{"formula": "Hf2ZrTiO8", "sg": "I-42m", "case": "neutral Hf vacancy, 24-atom cell, from the pure elements", "xc": "MACE-MPA-0+D3(BJ) (machine-learned potential)", "formation energy E_f [eV]": 15.5}
{"formula": "YScO3", "sg": "P-1", "case": "neutral Y-on-Sc antisite, 30-atom cell, from the pure elements", "xc": "r²SCAN", "formation energy E_f [eV]": -0.1}
{"formula": "ordered ZnS0.5Se0.5", "sg": "#156", "case": "neutral Se-on-S antisite (Se_S) (site 2 of 3), 48-atom cell, from the pure elements", "xc": "r2SCAN+rVV10", "formation energy E_f [eV]": 0.4}
{"formula": "TaW3GeSi7", "sg": "#8", "case": "neutral vacancy on the W sublattice (V_W) (site 2 of 3), 36-atom cell, from the pure elements", "xc": "r2SCAN+SOC", "remark": "doubtful: it includes the strain energy of another functional's geometry", "formation energy E_f [eV]": 3.6}
{"formula": "Y3ScIn4Al4N12", "sg": "P3m1", "case": "neutral Y-on-In antisite (site 1 of 2), 24-atom cell, from the pure elements", "xc": "r²SCAN", "formation energy E_f [eV]": -3.9}
{"formula": "ZrWC", "sg": "#156", "case": "neutral vacancy on the W sublattice (V_W), 27-atom cell, from the pure elements", "xc": "PET-MAD-S 1.6 (machine-learned potential)", "formation energy E_f [eV]": 3.6}
{"formula": "HfTaSi2", "sg": "#123", "case": "neutral vacancy on the Hf sublattice (V_Hf), 32-atom cell, from the pure elements", "xc": "optB88-vdW", "remark": "doubtful: it includes the strain energy of another functional's geometry", "formation energy E_f [eV]": 2.8}
{"formula": "GeS2", "case": "neutral Ge vacancy in a sheet, 36-atom cell, S-rich", "xc": "GGA-PBE", "formation energy E_f [eV]": 3.8}